aqueous cleavage of the Si-O bond of Si(CH2NH2)(OH)2-OSiH3 (a cluster model of a low-k film or a silane's monolayer) by water, associative reaction in pure water with 3 more waters included explicitly / ωB97M-V/SMD//B3LYP-D4 (remark: this method missed its lab check) / electronic energy of the reactant complex relative to the isolated reactants -65.9 kJ mol⁻¹ / relative electronic energy of TS1 (Si–O formation and H transfer, separated reactants set to zero) -18.0 kJ mol⁻¹ / ΔE$_{elec}$ of the intermediate (adduct) vs. separated reactants -64.8 kJ mol⁻¹ / electronic energy of the second saddle point (Si-O breaking) relative to the separated-reactant asymptote -35.6 kJ mol⁻¹ / electronic energy of the exit-channel complex relative to the separated-reactant asymptote -63.2 kJ mol⁻¹
amorphous InGaZnO4 of low density (4.75 g/cm³), Zn atom (bonded to 3 O; 3.90 Å from the defect) at an O vacancy holding one H (charge -1; as H on metal; the missing O was bonded to 2 In and 1 Ga; nearest metals Ga at 1.8 Å, In at 2.2 Å, Zn at 2.7 Å, Ga at 3.0 Å and In at 3.2 Å) / HSE06 on r²SCAN geometries (remark: such values missed their lab check; a learned potential made the glass; it may ionize in a larger cell; metals trap two of the electrons, and in HSE06 such forms are almost never as stable as charge +1) / nuclear quadrupole coupling constant C_Q of ⁶⁷Zn 50.1 MHz
elementary step CH* -> C* + H* on the Ru(10-15) surface / r²SCAN+rVV10//rev-vdW-DF2 (remark: not checked against measurements) / Δ$_r$E for separately adsorbed species -0.07 eV
Si dangling bond (Si_2Ge≡Si•) near the interface between nitrided SiO$_2$ and Si$_{0.75}$Ge$_{0.25}$(110) strained to the Si lattice, at a depth of 0.7 Å in the Si$_{0.75}$Ge$_{0.25}$ from interface 1 / HSE06 (remark: one site in one model) / net spin moment, q = 0 1 μB / nearest-neighbor distance of the Si atom, to Si, charge state 0 2.323 Å / IAO-based partial atomic charge on Si at total charge 0 -0.07 e / max. Hirshfeld spin per atom (Si, q = 0) 0.57 μB
ligand substitution [Mg(H$_2$O)$_6$]²⁺ + NO$_3$⁻ ⇄ [Mg(NO$_3$)(H$_2$O)$_5$]⁺ + H$_2$O in aqueous medium, ligand, in any protonation state: nitrate / r²SCAN-D4/SMD//B3LYP-D4 with 12 explicit outer waters (remark: the same calculation in ωB97M-V/SMD missed its lab check; the method's mean absolute error on like measurements is 1.9 log units) / log10 of the complex formation constant at 25 °C -0.1
baddeleyite (ZrO$_2$), V$_\text{O}$–V$_\text{O}$ pair, charge +1, spin 1/2, on the O site with 4 Zr at a mean 2.21 Å and the O site with 3 Zr at a mean 2.09 Å, about C1 symmetry, nucleus: Zr with 5 O at 2.03 to 2.23 Å, 3.47 Å from the atom with the most spin / r²SCAN on HSE06 geometries (remark: not checked against measurements) / ⁹¹Zr nuclear quadrupole coupling constant (NQCC) -47.4 MHz
NH$_3$/Si(100)-p(2×2), clean surface with buckled dimers, intact molecule, surface coverage 0.85 nm^-2 / r²SCAN+rVV10 / shortest bond from adsorbate N to surface Si 1.95 Å / largest-magnitude change in N-H bond length on adsorption (signed) 0.008 Å
amorphous In$_2$O$_3$ (a-In$_2$O$_3$), In atom (bonded to 6 O at 2.08 to 2.33 Å), undefected host, quenched structure no. 3 / r²SCAN with semicore states (remark: such values missed their lab check, which had only other elements; a learned potential made the glass; the sign means little, as η is near 1) / C_Q (e²qQ/h) of ¹¹⁵In -253 MHz
RuAl (space group Pm-3m, no. 221), under uniaxial compression along [111], all other stress components relaxed / r2SCAN / lateral strain in the [1-10] direction at 0.8% axial compression 0.2 % / lateral strain in the [1-10] direction at 2% axial compression 0.5 % / lateral strain in the [1-10] direction at 4% axial compression 1.0 % / lateral strain in the [1-10] direction at 6% axial compression 1.5 % / lateral strain in the [1-10] direction at 8% axial compression 2.0 % / lateral strain in the [1-10] direction at 10% axial compression 2.5 %
the gas-phase dissociation B(OH2) → B + H2O / B2GP-PLYP-D3(BJ)//ωB97X-D3(BJ) (remark: not checked against measurements; the neutral has a lower form) / dissociation energy at 0 K 0.17 eV
bare TiN(100), reaction [C2H6N]* + Ru(C6H6)(chd) → [C2H6N]Ru(C6H6)* + chd (Ru(C6H6)(chd) = (benzene)(1,3-cyclohexadiene)ruthenium) at a full inhibitor layer of bis(dimethylamino)dimethylsilane (bound by SiMe2(NMe2)2 → SiC4H12N* + C2H6N*; 1.1 per nm²), 1.78 nm² cell, gas at 10 Pa / transition-state theory on r²SCAN+rVV10 (remark: not checked against measurements; a spectator ligand has slipped on or left its metal; from a constrained structure, not a true saddle; its electronic state is in doubt; the true top may be higher; with estimated vibrations) / log10(net TOF / s⁻¹) at 150 °C, without competing reactions -24.8 / log10(net TOF / s⁻¹) at 250 °C, without competing reactions -20.2 / log10(net TOF / s⁻¹) at 350 °C, without competing reactions -17.1
Pt$_2$Si (space group I4/mmm, no. 139), Si randomly substituted for Pt, concentration 9% on the platinum sublattice, 6.1 per 100 sites overall / r²SCAN on PBEsol geometries (remark: even the perfect host changes shape in PBEsol, so it may not keep this structure; many defects may have changed form on relaxing; a cell changed shape, which a film might not allow) / approx. Si share of PDOS(E$_F$) 12 % / approx. Pt share of PDOS(E$_F$) 88 %
monoclinic HfO$_2$ (space group P2$_1$/c, no. 14), Al$_\text{Hf}$–Si$_\text{Hf}$ pair, charge -1, C1 symmetry, local vibrational mode: the highest of 3 / r2SCAN (remark: its lab check passed, but had no case like this) / Δω$_{harm}$ (²⁸Si→³⁰Si at defect Si) -10.0 cm-1
a-Si$_3$N$_4$ with 4.3 NH$_2$/nm² and 4.3 NH/nm², reaction Mo(CO)6 → MoC6O6(NH2)* (in which the surface's Si-N bond parts, with what it took from the surface in brackets), 10 Pa gas pressure, 1.16 nm² cell / transition-state theory on ωB97M-V//r²SCAN+rVV10 (remark: r2SCAN+rVV10 missed its lab check on sticking probabilities; its edge-sharing tetrahedra may be unusually reactive; one patch of a glass that a learned potential made; the product can fall back, so it assumes a further step that takes 1 s; the slab has a lower form; with estimated vibrations) / log10(net TOF / s⁻¹) at 150 °C, without competing reactions -15.0 / log10(net TOF / s⁻¹) at 250 °C, without competing reactions -12.2 / log10(net TOF / s⁻¹) at 350 °C, without competing reactions -10.5 / log10(net TOF / s⁻¹) at 450 °C, without competing reactions -10.6
gas-phase negative ion formation via e⁻ + InCl$_2$(OCH$_2$CF$_3$) → InCl(OCH$_2$CF$_3$)⁻ + Cl / ωB97M-V//ωB97X-D3(BJ) (remark: not checked against measurements) / thermochemical reaction threshold ΔE(0 K) 0.41 eV
surface reaction SiFN(CH$_3$)$_2$* → SiN(CH$_3$)$_2$* + F* on the Si-terminated PtSi(011) surface (axes b < a < c) / harmonic transition-state theory on optB88-vdW//rev-vdW-DF2 (remark: the same calculation in rev-vdW-DF2 missed its lab check on barriers) / lg(k$_{fwd}$/s⁻¹) at 200 °C 4.9 / lg(k$_{fwd}$/s⁻¹) at 300 °C 6.4 / lg(k$_{fwd}$/s⁻¹) at 400 °C 7.4 / log10 k$_b$ (s⁻¹ per site, unit coverages) at 300 °C 4.1
zinc-blende SiGe (space group F-43m), interstitial H, an ordered alloy, charge 0, spin 1/2, about C3v symmetry, nucleus: Si with 4 Ge at 2.40 to 2.41 Å and 1 H at 2.54 Å, 5.92 Å from the atom with the most spin, mean of 3 alike / r²SCAN on HSE06 geometries (remark: this charge is never the stable one; probably depends on the cell's size; sensitive to the k-mesh) / site spin magnetisation (Voronoi-cell integration) 0.015 electrons
the gas-phase reaction TaCl3(OH)2 → TaCl3(OH) + OH / a collision-limit estimate on CCSD(T)//PBE0-D3(BJ) (remark: not checked against measurements) / upper-bound log10 k(p→∞) at 200 °C, with k in s⁻¹ -29.9 / upper-bound log10 k(p→∞) at 300 °C, with k in s⁻¹ -21.5 / upper-bound log10 k(p→∞) at 400 °C, with k in s⁻¹ -15.6
SiH$_2$(ads) → SiH(ads) + H(ads) on the Mo(111) surface / RPBE//rev-vdW-DF2 (remark: not checked against measurements) / Δ$_r$E for separately adsorbed species -0.33 eV
a shorted capacitor of tetragonal (P4mm) PbTiO3 (001) between SrO-ended SrRuO3(001) electrodes, 25 cation planes thick, ending in TiO2, cubic perovskite SrRuO3 strained to fit the film, abrupt single-domain model / PBEsol on r²SCAN+rVV10 geometries (remark: not checked against measurements; sensitive to spin; carriers spilled into the film in r2SCAN+rVV10, so barriers and fields reflect a pinned band edge, not the interface) / out-of-plane E-field in the film (negative if depolarizing) -3.4 MV/cm
clean NiSi(010) surface (indexed in Pnma with b as the shortest axis), O atom (bonded to Mo, and to Si of the surface; one of 2 alike) of intact adsorbed MoO2Cl2, surface coverage 0.89 nm⁻² / r²SCAN+rVV10 (remark: the thin slab distorts; the surface is metastable, as it has a lower form) / interatomic distance between bonded O and Mo atoms 1.93 Å / O–Si(surf) bond length 1.66 Å / vertical position with respect to the top non-H surface atom prior to adsorption 1.4 Å
O vacancy in the vicinity of the a-SiO$_2$/a-ZrO$_2$ interface, 2.0 Å into the amorphous ZrO2 from interface 1, total charge +1, reaction: H in the O vacancy → the vacancy + H on a nearby anion / r²SCAN + transition-state theory with a kT/h prefactor (remark: one path at one site in one model; the products have a lower arrangement; not checked against measurements) / log10 of the ZPE-corrected reverse rate constant in s⁻¹ at 125 °C 11.0 / log10 of the ZPE-corrected reverse rate constant in s⁻¹ at 400 °C 12.0
wurtzite AlN, point defect Fe$_\text{Al}$, 1×10^20 uncharged defects per cm³, each with 5 unpaired electrons / r²SCAN + T-matrix and Boltzmann transport (remark: this method missed its lab check; leaves out scattering by the defect's spin or reorientation) / average phonon-defect relaxation rate 1/τ at 2 THz, force-constant change only 0.069 ns⁻¹ / average phonon-defect relaxation rate 1/τ at 3 THz, force-constant change only 0.33 ns⁻¹ / average phonon-defect relaxation rate 1/τ at 4 THz, force-constant change only 0.99 ns⁻¹ / average phonon-defect relaxation rate 1/τ at 6 THz, force-constant change only 5.9 ns⁻¹ / average phonon-defect relaxation rate 1/τ at 8 THz, force-constant change only 27 ns⁻¹ / average phonon-defect relaxation rate 1/τ at 12 THz, force-constant change only 20 ns⁻¹
LiTaO$_3$ (space group R3c, no. 161), structure type LiNbO$_3$, tensile axis ∥ [2-1-10], other σ$_{ij}$ = 0 / PBEsol / tensile Cauchy stress σ at a strain of 1% 1.98 GPa / tensile Cauchy stress σ at a strain of 2.5% 4.97 GPa / tensile Cauchy stress σ at a strain of 5% 9.27 GPa / tensile Cauchy stress σ at a strain of 6.2% 11.0 GPa / tensile Cauchy stress σ at a strain of 7.5% 12.1 GPa / tensile Cauchy stress σ at a strain of 8.7% 12.1 GPa